Calculations on Nb₂TiHfC₂N₂ in P3m1, #156 with CHGNet 0.3.0 (machine-learned potential) yield a volume of 11.1 Å³ per atom.
With PET-OMat-S (machine-learned potential), we obtain for In₃AuNi₂ in Cmmm, #65 a volume of 19.3 Å³ per atom.